DFT results

| Formula | System | Functional | Remark | Quadrupole coupling C_Q of ⁷¹Ga [MHz] |
|---|---|---|---|---|
| a-InGaZnO4 cooled at a rate of 3 × 10¹² K/s | Ga atom (bonded to 5 O; 3.76 Å from the defect) at interstitial H (charge -1; as a hydroxyl; nearest metals Ga at 2.4 Å, Zn at 2.5 Å, Ga at 2.5 Å, Zn at 2.7 Å and Zn at 2.8 Å) | LAK on r2SCAN geometries | such values missed their lab check; a learned potential made the glass; it may ionize in a larger cell; metals trap two of the electrons, and in HSE06 such forms are almost never as stable as charge +1; includes a lasting rearrangement of the glass | -9.8 |